1. Cd2MgSeTe2 [Cm, No. 8]: DFT (PBEsol) hole effective mass (harmonic mean over directions) 0.238 m0, arithmetic mean of the Voigt and Reuss shear moduli 13.68 GPa, isotropic Young's modulus in the Voigt–Reuss–Hill (VRH) scheme 37.07 GPa, ν_H 0.355, polycrystalline longitudinal sound velocity 3.450 km/s
2. IrNi2ZnB [P4/mmm]: HSEsol (remark: without LO-TO splitting) top zone-centre optical mode 749 cm^-1